Simulation summary

| Compound | Case | Method | Remark | Closest F–Rh contact distance to the surface [angstrom] | Longest F–Rh bond length to the surface [angstrom] | Height above the topmost non-hydrogen atom of the adsorbate-free surface [angstrom] |
|---|---|---|---|---|---|---|
| bare Rh(111) | F atom (bonded to 3 Rh of the surface; one of 2 alike) of reacted NF3 (split into N (on Rh) and 3 × F (on Rh)), coverage 1.01 per nm² | r2SCAN+rVV10 | other products may be lower | 2.18 | 2.27 | 1.6 |